Zn4HfSn3O12 (zinc hafnium tin oxide) (P-1) was studied in MACE-MPA-0 (machine-learned potential) (remark: doubtful: the cell and its end members may not have kept one structure), where its ΔE_mix vs. Pnma ZnHfO3 and Pnma ZnSnO3 equals 0.033 meV per atom.